Simulation summary

We ran r²SCAN on S on O's site next to S on O's site in wurtzite ZnO [P63mc] (charge +2, atom: Zn with 2 O at 1.85 to 1.86 Å, 2 S at 2.38 Å and 1 Zn at 2.64 Å, 2.4 Å from the defect) and found that its Bader charge of Zn (ground state) is 1.14 e and its change in the Bader charge of Zn (from the perfect crystal) is -0.13 e.
We ran r²SCAN on Sn incorporated on the Ga sublattice adjacent to a Zn antisite on the Ga site in InGaZnO4 [P2/m] (Ga and Zn ordered in rows, charge 0, atom: Zn with 5 O at 1.97 to 2.38 Å, part of the defect) and found that its Bader charge of Zn (ground state) is 1.33 e and its change in the Bader charge of Zn (from the perfect crystal) is 0.00 e.